{"compound": "gas-phase dissociative ionization e⁻ + CoCp(SMe2) → Co(SMe2) + Cp⁺ + 2 e⁻", "method": "B2GP-PLYP-D3(BJ)//ωB97X-D3(BJ)", "remark": "not checked against measurements; a ground state's spin is unsure", "0 K thermochemical threshold energy [eV]": 12.42}
{"compound": "layered hexagonal (held flat) ZnO with Na on 8.33% of the cation sites and compensating vacancies on 4.17% of the O sites", "system": "stress-free, one quasi-random Zn44Na4O46 cell", "method": "r2SCAN+rVV10", "cell volume normalised by the number of cation sites [Å³]": 22.78, "ratio of the c to the a lattice parameter": 1.281}
{"compound": "Rh(hfac)(CO)2* → Rh(CF3C(O)CC(CF3)O)(CO)2* + H* step on a rhodium(111) surface precovered with 4.5 C2H5 per nm²", "system": "1.57 nm² cell, hfac: hexafluoroacetylacetonate", "method": "RPBE//rev-vdW-DF2", "remark": "the barrier may be too high, as the path starts above the reactants' lowest state", "apparent activation energy relative to the gas-phase reactant [eV]": 3.42, "ΔΔE_TS (covered − clean, each vs. gas phase) [eV]": 2.54}
{"compound": "reaction Mo((CH3)3CN)2(N(CH3)2)2* → Mo((CH3)3CN)2(N(CH3)2)* + N(CH3)2* on Si-terminated tetragonal MoSi2(112) precovered with 4.8 Cl per nm²", "system": "slab cell with a surface area of 1.65 nm²", "method": "harmonic transition-state theory on r2SCAN+rVV10//rev-vdW-DF2", "remark": "the same calculation in rev-vdW-DF2 missed its lab check on clean surfaces' barriers; the surface itself rearranges; the layer rearranges into a higher form than its reference, and a lower one may exist; any barrier to entering the layer is left out; may be too fast, as any rise to the separated fragments isn't counted", "log10 of the probability of reaction per impinging gas molecule at 300 °C, provided the layer does not block it": -4.3}
{"compound": "hydroxyl-terminated hexagonal La2O3(0001) with a surface OH density of 10.0 nm⁻²", "system": "C atom (in C8H20N2OTa; bonded to N and 3 C) of the adsorbed product of the step O-Ta(NtBu)(NEt2)2* + H2O → O-Ta(NtBu)(NEt2)(OH)* + HNEt2 (earlier: Ta(NtBu)(NEt2)3 binds at O-H and loses NEt2 as HNEt2), adsorbate coverage of 0.83 per nm²", "method": "r2SCAN ΔSCF on r2SCAN+rVV10 geometries", "remark": "not checked against measurements; one of several forms of this termination; the surface is metastable, as it has a lower form; the product may have lower forms; a little less sure, as it converged slowly", "core-level C 1s binding-energy shift (relative to C bonded to N and 3 C in gaseous Ta(NtBu)(NEt2)3) [eV]": -1.32, "final-state (screening) part of the C 1s shift (relative to C bonded to N and 3 C in gaseous Ta(NtBu)(NEt2)3) [eV]": -0.74}
{"compound": "zinc-blende SiGe", "space_group": "F-43m", "system": "Hg on Si's site, an ordered alloy, charge +1, spin 3/2, about Td symmetry", "method": "HSE06 hybrid DFT", "remark": "the ground state is unsure; probably depends on the cell's size; sensitive to the k-mesh", "total net spin on germanium atoms [electrons]": 1.80, "total net spin on mercury atoms [electrons]": 0.34, "total net spin on silicon atoms [electrons]": 0.86}
{"compound": "MoP", "space_group": "P-6m2", "system": "W diffusion via vacancies, substituting for Mo, as a complex with a vacant Mo site", "method": "RPBE on r2SCAN geometries", "remark": "the same calculation in r2SCAN missed its lab check; a structure wasn't relaxed in its final electronic state", "activation energy for diffusion with a frozen-in vacancy concentration [eV]": 4.09}
{"compound": "a free-standing (001) film of 6 cation layers cut from antipolar orthorhombic (Pbca) ZrO2", "system": "indexed on a 10.1 × 5.3 × 5.1 Å cell, bare, doped with 1 Si for Zr per 53 Å² cell, dopants in the outermost cation layer", "method": "one-shot HSE06 on r2SCAN+rVV10 orbitals and geometries", "remark": "not checked against measurements", "Si substitution energy referenced to α-cristobalite (taken up) and monoclinic ZrO2 (given off) [eV per Si]": -0.264}